DFT results

orthorhombic Au1 Cu1 Si1 (space group No. 69) | r²SCAN | electrons per atom (filled shells, Cu 3d): 9.7 | band centre from the Fermi level (filled shells, Cu 3d): -3.84 eV | electrons per atom (filled shells, Au 5d): 9.6 | band centre from the Fermi level (filled shells, Au 5d): -5.32 eV | electrons per atom (filled shells, Si 3p): 3.2 | band centre from the Fermi level (filled shells, Si 3p): -4.58 eV
MnGaGe (space group P4/nmm) | r²SCAN | wavelength (dip in reflectance): 570 nm | reflectance (dip in reflectance): 49 %
C10H22N2O4Zn (space group C2/c) | r²SCAN+rVV10 | electrons per atom (filled shells, C 2p): 2.8 | band centre from the valence band top (filled shells, C 2p): -4.86 eV | electrons per atom (filled shells, O 2p): 4.8 | band centre from the valence band top (filled shells, O 2p): -2.82 eV
trigonal Ba1 Bi1 Mg2 Sb1 (space group No. 156) | r²SCAN+rVV10 | elastic constant (C11): 74.3 GPa | elastic constant (C12): 22.0 GPa | elastic constant (C13): 21.7 GPa | elastic constant (C33): 70.5 GPa | elastic constant (C44): 29.4 GPa | elastic constant (C14): 7.8 GPa
rhombohedral H2 Li1 Na1 (space group No. 166) | r²SCAN | r2SCAN gap without the coupling: 4.70 eV
C2H5ClCuO4 (space group P21/c) | r²SCAN+rVV10 | effective density of valence states at 300 K: 3.2e+20 per cm³ | distance to the next valence band of its spin: 0.00 eV | distance to the valence top of the other spin: 0.11 eV
tetragonal Cr1 Ir6 Mn1 (space group No. 123) | r²SCAN | resistivity times mean free path along worst axis: 9.79 ×10⁻¹⁶ Ω m² | spin polarisation of current: 18 %
orthorhombic Ag5 Au1 Mg6 (space group No. 65) | r²SCAN | states at the Fermi level per eV per atom of its element (Ag 4d): 0.024 | states at the Fermi level per eV per atom of its element (Au 5d): 0.039